Calculated properties

transition-state theory with Eckart tunneling on r2SCAN-D4//ωB97X-D3(BJ) predicts that the gas-phase protolysis SiH(N(CH3)2)3 + HI → SiHI(N(CH3)2)2 + HN(CH3)2 (remark: the same calculation in ωB97M-V missed its lab check on rates; overstated, as the saddle lies below the reactants) has a base-10 logarithm of the limiting high-pressure rate constant k<sub>∞</sub> in cm³ molecule⁻¹ s⁻¹ at 100 °C of -12.4, a base-10 logarithm of the limiting high-pressure rate constant k<sub>∞</sub> in cm³ molecule⁻¹ s⁻¹ at 200 °C of -12.8, a base-10 logarithm of the limiting high-pressure rate constant k<sub>∞</sub> in cm³ molecule⁻¹ s⁻¹ at 300 °C of -13.0 and a base-10 logarithm of the limiting high-pressure rate constant k<sub>∞</sub> in cm³ molecule⁻¹ s⁻¹ at 400 °C of -13.2.
r2SCAN+rVV10 gives the ligand transfer F* + HCl → Cl* + HF, which hands Cl to the added Hf atom (originally bonded to 6 F) on HfF<sub>4</sub>(100) with a single HfF<sub>4</sub> unit added (lateral cell area of 1.52 nm²) (remark: this method missed its lab check on barriers; a more strongly bound state lies off this path) an overall activation barrier including product desorption (maximum energy increase from any state to a subsequent one) of 0.87 eV.